Calculated properties

RPBE//rev-vdW-DF2 predicts that the reaction Ru(C2H5)Cp(CO)2* → Ru(C2H4)Cp(CO)2* + H* on Ru(10-15) precovered with 4.1 C2H5 per nm² (1.69 nm² cell) (remark: any barrier to entering the layer is left out) has an energy of the activated complex relative to the reactant in the gas phase of 2.28 eV. rev-vdW-DF2 gives the dissociation of adsorbed (CH3)2NNH2 into adsorbed CH3N(CH2)NH2 and H on C6H6-precovered Mo(110) (1.7 C6H6 per nm²) (surface cell area 1.75 nm²) (remark: this method missed its lab check on clean surfaces' barriers; any barrier to entering the layer is left out) an energy of the activated complex relative to the reactant in the gas phase of -1.00 eV. optB88-vdW//rev-vdW-DF2 predicts that the reaction Si2H6* → SiH3SiH2* + H* on Ir(211) precovered with 1.6 acac per nm² (1.82 nm² cell, acac: acetylacetonate) (remark: the same calculation in rev-vdW-DF2 missed its lab check on clean surfaces' barriers; the layer has a lower arrangement that the search missed; the search may have missed a lower arrangement of the layer; the saddle is mainly another motion than the bond's breaking; a reactant or product has no intact minimum) has an energy of the activated complex relative to the reactant in the gas phase of -0.61 eV.